Calculated properties

PBE0 gives tetragonal Na₂PtH₄ in I4/mmm an E_f of -0.46 eV per atom.
r2SCAN predicts that Mg2Ti9Co2I5 in P-4m2 has an E_f of -0.52 eV per atom.